crystal & space group & system & method & remark & result & measured \\
\hline
orthorhombic Hf$_{3}$ZrO$_{8}$ & Amm2 & Va$_\text{O}$ (q = 0) defect (site 4 of 6), 24-atom cell, chemical potentials of the pure elements & MACE-MPA-0 (machine-learned potential) & - & formation energy 5.96 eV & - \\
orthorhombic Al$_{2}$Ga$_{2}$P$_{3}$As & Amm2 & - & GFN1-xTB (tight binding) & - & incompressibility 60 GPa & - \\
In5PAs3Sb & Cm & - & PBE0 & - & calculated largest spacing between adjacent energy levels near the Fermi level 0.765 eV; calculated E$_{gap}$ (HOMO-LUMO) 0.765 eV & - \\
TiVO4 & I-4m2 & (100) surface, 5.7 Å film & PBE & - & E$_{vac}$ − E$_{F}$ 4.81 eV & - \\
orthorhombic SiC & Iba2 & - & r2SCAN & - & formation energy 0.42 eV atom⁻¹ & SiC (β, cubic, F-43m): formation enthalpy = -65.3 kJ/mol (298 K) \\
tetragonal Li$_{3}$PSe$_{4}$ & I$\bar{4}$2m & - & PET-OMAD-S+D3(BJ) (machine-learned potential) & - & incompressibility 33 GPa & - \\
hexagonal CrMoCN(11$\bar{2}$0) surface & P$\bar{6}$m2 & slab thickness = 6.9 Å & PBE & doubtful & electronic DOS in a window of about ±0.2 eV centered on the Fermi energy 0.630 states/eV per atom & - \\
trigonal Hg$_{3}$Zn$_{3}$Se$_{3}$Te$_{2}$S & P31m & Hg$_\text{Zn}$ (q = 0) defect, 36-atom cell, chemical potentials of the pure elements & RPBE & doubtful: it includes the strain energy of another functional's geometry & formation energy 0.89 eV & - \\